Simulation summary

Formula	System	Theory	Remark	Result
gaseous WS3	name: tungsten trisulfide	ωB97M-V//ωB97X-D3(BJ)	not checked against measurements	ionization energy without geometry relaxation 8.93 eV; adiabatic ionization potential 8.79 eV; vertical EA 3.39 eV; EA (adiabatic) 3.81 eV
gaseous HfF4(CO)	name: carbonyltetrafluorohafnium	ωB97M-V//ωB97X-D3(BJ)	not checked against measurements; probably too low, as the hole spreads too widely	ionization energy without geometry relaxation 14.15 eV
gaseous Zn(SH)	name: (sulfanyl)zinc	B2GP-PLYP-D3(BJ)//ωB97X-D3(BJ)	not checked against measurements	ionization energy without geometry relaxation 8.18 eV; adiabatic ionization potential 8.13 eV; vertical EA 1.51 eV; EA (adiabatic) 1.71 eV; E(neutral) − E(anion) at the anion's equilibrium geometry 1.94 eV
gaseous CuCl(OH2)	name: aquachlorocopper	CCSD(T)//ωB97X-D3(BJ)	not checked against measurements; an electronic state is unsure	ionization energy without geometry relaxation 9.55 eV
gaseous SiCl2I2	name: dichlorodiiodosilane	ωB97M-V//ωB97X-D3(BJ)	-	ionization energy without geometry relaxation 9.74 eV; adiabatic ionization potential 9.45 eV
gaseous SnCl2(NHMe2)	name: dichloro(dimethylamine)tin	PBE0-D3(BJ)//ωB97X-D3(BJ)	not checked against measurements	ionization energy without geometry relaxation 8.80 eV; adiabatic ionization potential 8.38 eV; EA (adiabatic) 0.77 eV; E(neutral) − E(anion) at the anion's equilibrium geometry 2.04 eV
gaseous SiHClBr2	name: dibromochlorosilane	B2GP-PLYP-D3(BJ)//ωB97X-D3(BJ)	-	ionization energy without geometry relaxation 10.85 eV; adiabatic ionization potential 10.36 eV
gaseous SiMe3(CF3)	name: trimethyl(trifluoromethyl)silane	r2SCAN-D4//ωB97X-D3(BJ)	not checked against measurements	ionization energy without geometry relaxation 10.47 eV; adiabatic ionization potential 9.45 eV